Simulation summary

optB88-vdW//rev-vdW-DF2 run on reaction Rh(EtCp)(chd)* + O* → Rh(cyclo[C(CHCH3)CHCHCHCH])(chd)* + OH* on Rh(211) precovered with 7.9 O per nm², 1.78 nm² cell, chd: 1,3-cyclohexadiene (remark: the same calculation in rev-vdW-DF2 missed its lab check on clean surfaces' barriers; the layer rearranges into a higher form than its reference, and a lower one may exist; an adsorbate's ring lies on the surface, and has nearly left its metal) finished: activation barrier from the separately adsorbed reactants = 1.17 eV
rev-vdW-DF2 run on the reaction Ir(acac)* + O* → Ir* + CH3C(O)2CHC(CH3)O* on Ir(100), acac: acetylacetonate (remark: this method missed its lab check) finished: activation barrier from the separately adsorbed reactants = 1.66 eV
optB88-vdW//rev-vdW-DF2 run on reaction Ru(CH2CHCHCH2)(PhEt)* + O* → Ru(cyclo[C(CHCH3)CHCHCHCHCH])(CH2CHCHCH2)* + OH* on Ru(0001), PhEt: ethylbenzene (remark: the same calculation in rev-vdW-DF2 missed its lab check; a bond is so stretched that an adsorbate may be little more than its pieces; the barrier may be too low, as DFT didn't follow the whole path; the barrier may be far too high, as the path may not begin at the reactant's lowest pose) finished: activation barrier from the separately adsorbed reactants = 1.69 eV
r2SCAN+rVV10//rev-vdW-DF2 run on the reaction Mo(CH2CHCH2)Cp(CO)2* + H* → Mo(CH2CHCH2)(CO)2* + CpH* on Mo(110) precovered with 11.4 H per nm², 1.75 nm² cell (remark: the same calculation in rev-vdW-DF2 missed its lab check on clean surfaces' barriers; an adsorbed state may be short-lived; the barrier may be too high, as the path starts above the reactants' lowest state; only an estimate, as no saddle converged) finished: activation barrier from the separately adsorbed reactants = 3.26 eV
RPBE//rev-vdW-DF2 run on Ni(tmeda)Cl2* + AlI2* → Ni(tmeda)Cl* + AlClI2* on the Al-terminated NiAl(100) surface, tmeda: tetramethylethylenediamine (remark: an adsorbate has partly split; the barrier may be far too high, as the path may not begin at the reactant's lowest pose; only an estimate, as no saddle converged; further bonds break past the saddle) finished: activation barrier from the separately adsorbed reactants = 0.72 eV
rev-vdW-DF2 run on surface step AlH(CH3)2I* + Cu* → Al(CH3)2I* + CuH* on the Al/Cu-terminated (101) surface of θ-CuAl2 (remark: this method missed its lab check; a bond is so stretched that an adsorbate may be little more than its pieces; further bonds break past the saddle) finished: activation barrier from the separately adsorbed reactants = 0.45 eV
RPBE//rev-vdW-DF2 run on surface reaction ZrBr4* + AlCl2* → AlBrCl2* + ZrBr3* on an Al-terminated (110) slab of D0_23 ZrAl3 finished: activation barrier from the separately adsorbed reactants = 0.80 eV
rev-vdW-DF2 run on reaction Ti(CH3)Cl3* + Si* → Ti(CH3)Cl2* + SiCl* on Si/Ti-terminated C54-TiSi2(131) (axes a < b < c) (remark: this method missed its lab check; the barrier may be too low, as DFT didn't follow the whole path) finished: activation barrier from the separately adsorbed reactants = 0.99 eV
rev-vdW-DF2 run on the reaction MoCl4* + SiCl3* → MoCl3* + SiCl4* on Mo/Si-terminated tetragonal MoSi2(110) (remark: this method missed its lab check) finished: activation barrier from the separately adsorbed reactants = 1.07 eV
rev-vdW-DF2 run on reaction Ni(tmeda)Cl* + Al(CH3)2Cl2* → Ni(tmeda)(CH3)Cl* + Al(CH3)Cl2* on Al-terminated Ni2Al3(10-11), tmeda: tetramethylethylenediamine (remark: this method missed its lab check; the barrier may be far too high, as the path may not begin at the reactant's lowest pose; further bonds break past the saddle) finished: activation barrier from the separately adsorbed reactants = 1.65 eV